Computed values

- biaxially strained H-covered Si(001)-(2×1), ε = +1.5%, reaction H* + H* → H2(g) (recombinative desorption; both atoms leave one Si atom) with both atoms from the first of two neighbouring top atoms that aren't dimerised (SiH-H and SiH-H), 2.44 nm² supercell: ωB97M-V//r2SCAN+rVV10 (remark: not checked against measurements; includes a rearrangement after desorption) E_des of the gaseous product -0.11 eV
- α-cristobalite SiO₂(101) terminated by 4.9 non-geminal single silanol groups per nm², reaction O-AlMe2* + H2O → O-AlMe(OH)* + CH4 (co-reactant's ligand exchange; following O-H* + AlMe3 → O-AlMe2* + CH4; the grafted Al is bonded to one O and one OH of the surface), 1.63 nm² supercell: HSE06-D3(BJ)//r2SCAN+rVV10 (remark: not checked against measurements; includes a rearrangement after desorption) E_des of the gaseous product -0.28 eV
- chlorine-covered silicon (001) 2×1 surface, reaction PH3(g) + Cl* → PH2* + HCl(g) (exchange with a surface group; the two bonds swap partners) at a surface Ge atom next to Ge, 2.36 nm² supercell: HSE06-D3(BJ)//r2SCAN+rVV10 (remark: not checked against measurements; includes a rearrangement after desorption) E_des of the gaseous product -0.26 eV
- β-Si3N4(0001) with 6.0 NH2 and 6.0 NH per nm², reaction N-H* + WCl5 → N-WCl4* + HCl (first ligand exchange), 1.50 nm² cell: HSE06-D3(BJ)//r2SCAN+rVV10 with a ωB97M-V cluster correction (remark: not checked against measurements; includes a rearrangement after desorption; other bonds change too) E_des of the gaseous product -0.89 eV